First-principles data

Task: estimate the RPBE on rescaled r2SCAN geometries result for B trapped at a vacancy of Ni in Ni2Al3 (space group P-3m1) (B next to 8 Al and 3 Ni) (remark: not checked against measurements; the lowest interstitial has a host atom off its site, which may take a high barrier to reach; in the undisturbed crystal it would dissolve less, bind to vacancies more strongly and perhaps move faster).
Answer: vacancy trapping energy of interstitial boron neglecting zero-point energy (positive when trapping is favorable) 1.15 eV and B–vacancy binding energy (relative to interstitial B, positive for attraction, with r2SCAN ZPE correction) 1.15 eV